Q: What does HSE06 (partly with r²SCAN force constants) + T-matrix and Boltzmann transport give for interstitial Fe in diamond-cubic Ge (Fd-3m) (charge +1, 3 unpaired electrons, no free-carrier scattering) (remark: the same calculation in r2SCAN missed its lab check on dopants that give free carriers; leaves out scattering by the defect's spin or reorientation; rough, as its electronic state depends on the k-points; rough, as an atom is too loosely held to be harmonic)?
A: The defect concentration at which κ$_{latt}$(300 K) is 10% below its defect-free value is 6.5e+18 cm⁻³ and the defect concentration at which κ$_{latt}$(300 K) is 50% below its defect-free value is 1.5e+20 cm⁻³.

Task: estimate the HISS result for a Ga vacancy containing 2 extra H near the interface of an amorphous SiO$_{2}$ film on amorphous InGaZnO$_{4}$ (2.6 Å into the amorphous InGaZnO4 from interface 1) (remark: one site in one model; includes a wider rearrangement of the stack; not checked against measurements).
Answer: energy change on passivation, atoms exchanged with H$_{2}$ molecules, Fermi level at midgap of amorphous InGaZnO$_{4}$ (negative if exothermic) -5.31 eV